Calculated properties

KLiSbCl$_6$ (P$\bar{3}$1c, trigonal) | r2SCAN+rVV10 | effective density of valence states at 300 K: 1e+21 per cm³ | distance to the next valence band of its spin: 0.00 eV | distance to the valence top of the other spin: 1.71 eV
Mg$_2$GaSn$_3$ (P4/mmm, tetragonal) | r2SCAN | field gradient Vzz (Mg): -0.14 ×10²¹ V/m² | field gradient's asymmetry (Mg): 0.00 | quadrupole coupling size (Mg): 0.673 MHz | highest NQR line (Mg): 0.202 MHz | field gradient Vzz (Ga): -1.79 ×10²¹ V/m² | field gradient's asymmetry (Ga): 0.00
ZnMnN (Cm) | r2SCAN | volume: 11.8 Å³ per atom
MgGa2Te4 (R-3m) | r2SCAN+rVV10 | mean Bader basin volume (Mg): 6.3 Å³ | mean Bader basin volume (Ga): 18.6 Å³ | mean Bader basin volume (Te): 42.9 Å³
Ba2Mg3Ga (R-3m) | r2SCAN (remark: metallic, and in good metals electrons carry most of the heat) | bulk over shear modulus: 1.65 | longitudinal sound speed: 3.58 km/s | transverse sound speed: 2.07 km/s | mean sound speed: 2.30 km/s | Debye temperature: 218 K | minimum lattice thermal conductivity: 0.43 W/(m K)
Hf$_3$Fe (Immm, orthorhombic) | r2SCAN | states at the Fermi level: 0.66 per eV per atom
C$_6$H$_6$CoN$_8$O$_4$ (C2/c, monoclinic) | r2SCAN+rVV10 | site moments (Co): 2.58 μB
BaSr$_6$Au$_3$ (P2$_1$/m, monoclinic) | r2SCAN | field gradient Vzz (Ba): -3.21 ×10²¹ V/m² | field gradient's asymmetry (Ba): 0.14 | quadrupole coupling size (Ba): 18.3 MHz | highest NQR line (Ba): 9.20 MHz
SrTb$_2$O$_4$ (Pnma, orthorhombic) | r2SCAN | bulk modulus: 117 GPa
hexagonal close-packed Rh | r2SCAN | permittivity at 633 nm (ε1): -30 | permittivity at 633 nm (ε2): 39
TaCuZn (I4mm) | r2SCAN | formation energy: -0.03 eV per atom
ScPtAl (Pnma, orthorhombic) | r2SCAN | width of hyperbolic range: 0.00 eV | mean interband ε2 from 800 to 2500 nm: 38